[r²SCAN+rVV10] α-tin telluride: density = 6.40 g/cm³, energy above competing phases = -40 meV/atom, cohesive energy = 3.27 eV/atom; vs expt.: SnTe (Fm-3m): density 6.15 g/cm³ (solid at the melting point), cohesive energy 568 kJ/mol, or 2.94 eV per atom (heats of formation)
[r²SCAN+D4] LuSeCl (Pmmn): density = 5.84 g/cm³, energy above competing phases = 8 meV/atom
[r²SCAN+U] alpha-quartz SiO2 (P3221): density = 2.63 g/cm³; vs expt.: density 2.651 g/cm³ (β-quartz (low-temperature, trigonal), single crystal, 293 K)
[r²SCAN] LiMg₂IrAg₂ (P3̄m1): density = 8.10 g/cm³, energy above competing phases = 66 meV/atom, cohesive energy = 3.17 eV/atom, states at Fermi level = 0.36 per eV per atom
[r²SCAN] Zr23O4N28 (C2/m): density = 5.59 g/cm³, energy above competing phases = 80 meV/atom, cohesive energy = 6.96 eV/atom
[r²SCAN] Mg3Ga2W4O18 (P321), no spin: density = 6.98 g/cm³, cohesive energy = 5.86 eV/atom
[r²SCAN+rVV10] Ho₃Er₃Ta₄B₂₀ (Cmmm): density = 10.32 g/cm³, energy above competing phases = 34 meV/atom, states at Fermi level = 0.14 per eV per atom
[r²SCAN] Fe₆CoSb₄ (P4/mmm): density = 7.37 g/cm³, energy above competing phases = 230 meV/atom, cohesive energy = 3.72 eV/atom, states at Fermi level = 0.69 per eV per atom
[r²SCAN] MoB₆O₁₂ (R3̄): density = 2.92 g/cm³, energy above competing phases = 71 meV/atom, cohesive energy = 6.42 eV/atom
[r²SCAN] In₂Cr₃O₁₂ (P2₁3): density = 3.20 g/cm³, energy above competing phases = 5 meV/atom, cohesive energy = 4.69 eV/atom
[r²SCAN] KB₅C (P3₁): density = 2.50 g/cm³, cohesive energy = 5.81 eV/atom
[r²SCAN] SrCoSi (P4/nmm): density = 4.23 g/cm³, energy above competing phases = -16 meV/atom, cohesive energy = 4.15 eV/atom, states at Fermi level = 0.48 per eV per atom